First-principles data

Q: What does HSE06 give for PdRh2 in No. 164?
A: The near-Fermi-level density of states (DOS, window half-width ≈ 0.2 eV) is 1.105 states/eV per atom and the mean Fermi velocity ⟨vF⟩ is 4.509 10⁵ m/s.

Q: What does PBEsol give for rutile VO2 in P42/mnm (at 10 GPa) (remark: without LO-TO splitting)?
A: The highest optical phonon frequency at Γ is 747 cm^-1.
Experiment gives VO2 (low-temperature phase, P21/c) at ambient pressure a highest zone-centre phonon of 710 cm⁻¹ (infrared-active, E perpendicular to a_m, infrared spectroscopy).

Task: estimate the HSE06 result for Sc3Ir2Cu in No. 123.
Answer: GH 74.45 GPa, Hill-averaged Young's modulus 188.1 GPa, elastic constant C11 272.7 GPa, elastic constant C12 69.37 GPa, elastic constant C13 85.37 GPa and elastic constant C33 183.1 GPa

Q: What does TASK give for CaPbS2 in No. 166?
A: The calculated VBM–CBM gap is 3.11 eV.

Q: What does HSE06 give for Zr4RhCu in No. 65?
A: The minimum optical phonon frequency ω_min at the Γ point (imaginary modes negative) is 86.88 cm^-1.

Q: What does r²SCAN give for Hg2Cu3S5 in No. 160?
A: The ΔHf is -0.20 eV per atom.

Q: What does optPBE-vdW give for Sr2CN2F2 in P-3m1 (-0.5% uniaxial strain along [1-100]) (remark: without LO-TO splitting)?
A: The highest optical phonon frequency at Γ is 2074 cm^-1.

Task: estimate the DD-RSH-CAM result for Ba2MgCdZn2Se6 in No. 12 (-1.6% (010) biaxial strain).
Answer: calculated lowest direct bandgap 3.187 eV